HfO2 (polar orthorhombic Pca2₁) doped with Pr on 6.25% of the cation sublattice and charge-balanced by vacancies on 1.56% of O sites, fully relaxed, one Hf30Pr2O63 SQS, uniform shift-across (SA) switching path through Pbcm, O passing through the cation planes
functional: DFT-PBEsol
remark: not checked against measurements
activation barrier for ferroelectric switching: 153.7 meV per formula unit
end-point energy difference of the switching path (final minus initial) at fixed dopant arrangement: 4.7 meV per formula unit
spontaneous polarisation along c, taken as half the switched charge: 66.6 μC cm⁻²

reaction CoCp(CO)2* → CoCp(CO)* + CO* on Si-terminated CoSi2(111) precovered with 6.1 Co per nm², surface cell area 1.49 nm²
functional: harmonic transition-state theory on rev-vdW-DF2
remark: this method missed its lab check on clean surfaces' barriers; may be too fast, as any rise to the separated fragments isn't counted
log10 of the reaction probability per gas-surface collision at 300 °C: 0.0

SiH2Cl adsorbed on Si-terminated tetragonal MoSi2(112) precovered with 8.1 Cl per nm², 1.24 nm² cell
functional: optB88-vdW//rev-vdW-DF2
remark: the same calculation in rev-vdW-DF2 missed its lab check on clean surfaces; the surface itself rearranges; the layer rearranges into a higher form than its reference, and a lower one may exist; an adsorbed state may be short-lived; the layer has a lower arrangement that the search missed; may include a further rebuilding of the surface
change in E_ads with respect to the pristine surface (positive = less strongly bound): 1.23 eV

2H-WSe2 (P6_3/mmc, hexagonal), Ni on the W site
functional: DFT-HSE06
remark: less sure for a partly filled d or f shell; a charge may not be stable; this method missed its lab check
(+/0) charge transition level above the VBM: 0.04 eV

wurtzite ZnO (P6_3mc, hexagonal), diffusion of Zn-site Cd via Zn vacancies, path: the lowest for long-range travel, charge -2
functional: DFT-r2SCAN
remark: a rival form or path lies close; not checked against measurements
pressure derivative of the migration barrier, dE_m/dP: 0.0 Å3
slope of migration energy vs. tensile biaxial strain in the (001) plane: 6 meV/%
lower limit over orientations of the slope of hopping barrier versus tensile strain, uniaxial loading along [100]: -10 meV/%
maximum strain derivative of the migration barrier over orientations, uniaxial stress along [100] (tensile strain positive): 7 meV/%

Zn4SeS3 (P-43m), interstitial Ti, an ordered alloy, with the pure elements as reservoirs
functional: r²SCAN with HSE06 band edges
remark: a lower state may be missing; not checked against measurements
E_form (EF at midgap): 1.27 eV
most stable charge state with the Fermi level at midgap: 2 e

In-Ga-Zn oxide (amorphous, 1:2:1 metal atomic ratio), In atom (bonded to 6 O at 2.04 to 2.41 Å), defect-free quenched configuration #8
functional: HSE06 on r²SCAN geometries
remark: such values missed their lab check, which had only other elements; a learned potential made the glass
C_Q(¹¹⁵In): -331 MHz

short-circuited Pt(111)/wurtzite Al0.67Sc0.33N(0001)/Pt(111) capacitor, 8 cation planes thick, ordered alloy with zigzag chains of the rarer cation, fcc Pt strained to fit the film, abrupt single-domain model, polarized from bottom to top, with one N vacancy in the layer of cation plane 3 from the bottom, one per 55 Å², neutral cell, planes counted from the interface that the polarization points away from
functional: r²SCAN+rVV10
remark: not checked against measurements
out-of-plane polar off-centering of cations relative to anions in cation plane 1: 0.36 Å
out-of-plane polar off-centering of cations relative to anions in cation plane 2: 0.42 Å
out-of-plane polar off-centering of cations relative to anions in cation plane 3: 0.48 Å
out-of-plane polar off-centering of cations relative to anions in cation plane 4: 0.53 Å
out-of-plane polar off-centering of cations relative to anions in cation plane 5: 0.54 Å
out-of-plane polar off-centering of cations relative to anions in cation plane 6: 0.53 Å

dimethylamine adsorbed on an adsorbate-free Ru(10-10) surface, molecular adsorption, coverage 1.09 nm⁻²
functional: vdW-DF2
shortest bond from adsorbate N to surface Ru: 2.31 Å

(NH2 + H)/Si(100)-(2×1) (one pair per dimer, all NH2 on one side of the row), O atom (bonded to C and Al; accepting an H bond from N) of intact adsorbed AlMe2(OiPr), surface coverage 0.85 nm⁻²
functional: r²SCAN ΔSCF on r²SCAN+rVV10 geometries
remark: not checked against measurements
chemical shift ΔEb of the O 1s photoelectron line, taking O attached to C and Al in gas-phase AlMe₂(OiPr) as zero: -2.13 eV
initial-state part of the O 1s shift (relative to O bonded to C and Al in gaseous AlMe2(OiPr)): -0.73 eV
final-state (screening) part of the O 1s shift (relative to O bonded to C and Al in gaseous AlMe2(OiPr)): -1.40 eV

non-crystalline InGaZnO4 formed by cooling at 270 kelvin per picosecond, O atom (bonded to 3 In and 1 Ga; to 2 In and 1 Ga without the defect; 3.63 Å from the defect) at an O vacancy with one H 3.6 Å away (charge -1; as H on metal; the missing O was bonded to 2 In and 1 Ga; the metals nearest to the vacant site are Zn at 1.5 Å, In at 1.9 Å, Zn at 2.1 Å, Zn at 2.6 Å and Ga at 3.0 Å)
functional: DFT-r2SCAN
remark: such values missed their lab check; a learned potential made the glass; metals trap two of the electrons, and in HSE06 such forms are almost never as stable as charge +1; includes a lasting rearrangement of the glass
¹⁷O NMR quadrupolar coupling parameter C_Q: 4.27 MHz
ηQ: 0.46

InSe multilayer (N = 4) with stacking sequence (AbbA)(BaaB)(AbbA)(BaaB), stacking order: bottom → top, anions: uppercase
functional: rev-vdW-DF2
remark: not checked against measurements; sensitive to the choice of valence shells
interlayer adhesion energy per interface: 15.50 meV/Å²

H loss from SiH3Cl* to give SiH2Cl* and H* on the Si-terminated (10-12) facet of TaSi2 already carrying 9.2 Cl adatoms per nm², surface cell area 1.53 nm²
functional: harmonic transition-state theory on optB88-vdW//rev-vdW-DF2
remark: the same calculation in rev-vdW-DF2 missed its lab check on clean surfaces' barriers; the layer has a lower arrangement that the search missed; the barrier may be too high, as the path starts above the reactants' lowest state; the surface itself rearranges; counts from the reactant's rearranged layer; the top may be too high, as its layer is in a higher form than the reactant's; may include a further rebuilding of the surface; the layer is metastable
log10 γ (reaction probability per gas-phase collision with the surface, no blocking by the layer, 300 °C): -15.9

wet-etch step in which aqueous F⁻ breaks the Ge-Si bond of the SiGe cluster model GeH2F-SiH3, 1 M etchant, 3 more waters treated explicitly, associative channel, distinct from the lowest-lying path found
functional: DLPNO-CCSD(T)/CBS//B3LYP-D4 plus ωB97M-V/SMD solvation
remark: this method missed its lab check; rough, as a constrained structure stands in for a saddle; ωB97M-V's barriers for Ge and SiGe are far above those from measured etch rates
largest free energy barrier at 25 °C measured from the reactants or any preceding minimum: 159.1 kJ mol⁻¹

heavily Sb-doped Si3Ge (P-4m2) with 1.04% substitution on the Si sublattice (3.8×10²⁰ cm⁻³), long-range-ordered alloy, q = 0 dopant with periodic images, nearest neighbors 2 Si and 2 Ge, r2SCAN lattice of the undoped host, site point group mm2, no SOC
functional: LAK on r²SCAN geometries
remark: not checked against measurements; another form is close in energy, and other methods may prefer it
dopant scattering strength for electrons 0.21 eV from the band edge at scattering vector 0.57 Å⁻¹, as rms matrix element times cell volume: 4 eV Å³

Al8SbAs7 (F-43m), Re on Al's site, an ordered alloy, on the 16e site with 3 As + 1 Sb neighbours at a mean 2.49 Å, in the growth that favours it most, with chemical potentials relative to the elements of -0.19 eV for Re and -0.54 eV for Al
functional: r²SCAN with HSE06 band edges
remark: not checked against measurements
E_form at the VBM (q = +2): 2.47 eV
E_form at the VBM (q = +1): 2.77 eV
E_form at the VBM (q = 0): 3.52 eV
E_form at the VBM (q = -1): 5.38 eV
E_form at the VBM (q = -2): 7.62 eV
E_form (EF at midgap): 3.52 eV